r²SCAN+rVV10 gives pyridine adsorbed on fluorinated monoclinic ZrO2(-111), with 18.0 F per nm² (undissociated, 0.75 molecules/nm²) (remark: the surface is metastable, as it has a lower form; a bond of the surface opens) a shortest bond length between an N atom of the adsorbate and an Zr atom of the surface of 2.43 angstrom.

rev-vdW-DF2 predicts that CH3NH2 adsorbed on Si-terminated ZrSi2(021) (axes c < a < b) has a closest N(ads)–Zr(surf) contact of 2.45 angstrom, an adsorbate C–H bond length of 1.10 angstrom, an adsorbate C–N bond length of 1.48 angstrom and an adsorbate N–H bond length of 1.03 angstrom.